First-principles data

formula  space group  system  functional  remark  result
LaCu2SnSb (110) surface  P4/nmm  6.6 Å slab  PBEsol  -  DOS within ~0.2 eV of EF 0.396 states/eV per atom
FePt4Pd  -  thin film exposing the (101) face, ca. 11 Å thick, outermost platinum exchanged for cobalt  HSE12s  -  DOS within ~0.2 eV of EF 0.384 states/eV per atom; spin polarization near the Fermi level -29.37 %; highest spin magnetic moment among all atomic sites 3.679 Bohr magnetons
IrCo3Ni2 (11-20) surface  P3m1  5.1 Å slab  LDA  -  DOS within ~0.2 eV of EF 1.604 states/eV per atom; spin polarization near the Fermi level -50.72 %; highest spin magnetic moment among all atomic sites 1.885 Bohr magnetons
BaPdInSn2  -  thin film exposing the (100) face, ~10 Å thick, indexed on the ordered crystal's axes, outermost In replaced by Al  PBEsol  -  DOS within ~0.2 eV of EF 0.598 states/eV per atom
AgAl (001) surface  P21/m  13.3 Å slab  PBEsol  doubtful  DOS within ~0.2 eV of EF 0.259 states/eV per atom
CrTaC2 (110) surface  P4/mmm  10.8 Å slab  r²SCAN+SOC  -  DOS within ~0.2 eV of EF 0.364 states/eV per atom; highest spin magnetic moment among all atomic sites 2.632 Bohr magnetons; maximum on-site orbital magnetic moment (absolute value) 0.016 Bohr magnetons
Fe2CoNi3  P-3m1  -  PBEsol+SOC  -  DOS within ~0.2 eV of EF 1.007 states/eV per atom; highest spin magnetic moment among all atomic sites 2.386 Bohr magnetons; maximum on-site orbital magnetic moment (absolute value) 0.069 Bohr magnetons
MgGa (11-20) surface  P-6m2  4.7 Å slab  HSE12  -  DOS within ~0.2 eV of EF 0.310 states/eV per atom
MnFeAl2 (110) surface  Fm-3m  4.1 Å slab  optPBE-vdW  -  DOS within ~0.2 eV of EF 0.674 states/eV per atom; spin polarization near the Fermi level -25.63 %; highest spin magnetic moment among all atomic sites 2.852 Bohr magnetons
Ir2PdGa3 (110) surface  P4/mmm  10.3 Å slab  WC  -  DOS within ~0.2 eV of EF 0.405 states/eV per atom
BaMn2PAs (100) surface  I4mm  5.7 Å slab  r²SCAN  -  DOS within ~0.2 eV of EF 0.438 states/eV per atom; spin polarization near the Fermi level -0.52 %; highest spin magnetic moment among all atomic sites 3.224 Bohr magnetons
Ti4InSnC2  P-6m2  (11-20) surface, 7.8 Å film  SG4  -  DOS within ~0.2 eV of EF 0.669 states/eV per atom
HfRuGa (10-10) surface  P-62m  18.2 Å slab  TASK  -  DOS within ~0.2 eV of EF 0.409 states/eV per atom
YRh2B2C (100) surface  I4/mmm  5.6 Å slab  rev-vdW-DF2  -  DOS within ~0.2 eV of EF 0.401 states/eV per atom
RuIr3 (11-20) surface  R-3m  8.1 Å slab  r²SCAN  -  DOS within ~0.2 eV of EF 1.190 states/eV per atom
Mg2La3Pt2AuIn  Amm2  (010) surface, 19.7 Å film  r²SCAN  -  DOS within ~0.2 eV of EF 0.734 states/eV per atom
Sr6Sb3O2  -  thin film exposing the (101) face, ~15 Å thick, indexed on the ordered crystal's axes, outermost O replaced by C  PBEsol  -  DOS within ~0.2 eV of EF 0.825 states/eV per atom
Ta5W2 (0001) surface  R-3m  13.0 Å slab  PBEsol  -  DOS within ~0.2 eV of EF 1.115 states/eV per atom
AgSn5  Cmmm  -  PBEsol  doubtful: it relaxed to a cell whose proportions differ from the given one's by over 8%  DOS within ~0.2 eV of EF 0.490 states/eV per atom
BaIrPtGa2  P4/nmm  (100) surface, 6.6 Å film  HSE06  doubtful  DOS within ~0.2 eV of EF 0.311 states/eV per atom
Zr4TaN4 (001) surface  I4/m  4.6 Å slab  r²SCAN  -  DOS within ~0.2 eV of EF 0.440 states/eV per atom
ordered Ta0.5Nb0.5Mo (110) surface  P4/mmm  9.0 Å slab  rMS-RPBEl  -  DOS within ~0.2 eV of EF 0.897 states/eV per atom
BaAu3Si (11-20) surface  R3m  10.1 Å slab  LDA  doubtful: the cells may differ in a second way, such as a distortion that only some of them made, so their differences needn't come from the stated change  DOS within ~0.2 eV of EF 0.510 states/eV per atom
Ag4Cu  -  thin film exposing the (001) face, ≈9-Å-thick layer, film plane {111} in the underlying cubic frame, outermost Ag exchanged for Zn  WC  doubtful  DOS within ~0.2 eV of EF 0.343 states/eV per atom
TiPt7  I4/mmm  (100) surface, 3.9 Å film  SG4  doubtful  DOS within ~0.2 eV of EF 1.275 states/eV per atom
Mn3Ge2  R-3m  (10-11) surface, 4.2 Å film  r²SCAN  -  DOS within ~0.2 eV of EF 0.493 states/eV per atom; spin polarization near the Fermi level -9.58 %; highest spin magnetic moment among all atomic sites 4.150 Bohr magnetons
Sc2Mo2C3  C2/m  (001) surface, 15.5 Å film  TASK  -  DOS within ~0.2 eV of EF 0.444 states/eV per atom
Pb8Te  I4/mmm  -  r²SCAN  -  DOS within ~0.2 eV of EF 0.564 states/eV per atom
Co2AlGe2  -  thin film exposing the (0001) face, ~9 Å thick, indexed on the ordered crystal's axes, outermost Ge replaced by Si  SCAN+rVV10  -  DOS within ~0.2 eV of EF 0.297 states/eV per atom
La6Al7 (10-11) surface  R-3m  9.9 Å slab  r²SCAN+rVV10  -  DOS within ~0.2 eV of EF 0.868 states/eV per atom
ordered CdSn0.5Ge0.5As2  I-42m  -  GAM  -  DOS within ~0.2 eV of EF 0.096 states/eV per atom
Y5RhAu4  P4/mmm  -  vdW-DF  -  DOS within ~0.2 eV of EF 0.641 states/eV per atom